Calculated properties

r²SCAN+rVV10 predicts that the reaction HfCp2Cl2 → C10H9Cl2Hf* + H* (by C-H scission; HfCp2Cl2 = dichlorobis(cyclopentadienyl)hafnium) at a full inhibitor layer of aniline (bound by aniline → C6H6N* + ½ H2; 2.7 per nm²), less one molecule per cell, on pristine W(110) (in-plane cell area 1.48 nm²) has a C–H distance between the reacting atoms in the transition state of 1.36 Å, a H–W distance between the reacting atoms in the transition state of 1.84 Å and a C–W distance between the reacting atoms in the transition state of 2.28 Å.